Simulation summary

O vacancy with added F near the interface of SiO2 on the polar faces of GaN, 0.7 Å into the amorphous SiO2 from interface 1, the Ga face, (0001), of GaN against SiO2 by HISS (remark: one site in one model; not checked against measurements) => ΔE(passivation) with F2 molecules as the source or sink of atoms, for ε_F at midgap in GaN (negative values exothermic) -5.73 eV, passivation reaction energy (negative if exothermic) from HF, releasing 1/2 H2 (Fermi level at mid-gap of GaN) -2.69 eV
two-atom system of uncharged C and O in free space, lowest electronic state found, spin-unrestricted by scalar-relativistic PBE0 (remark: unlike r2SCAN's) => N↑ − N↓ at 0.25 Å separation 0.00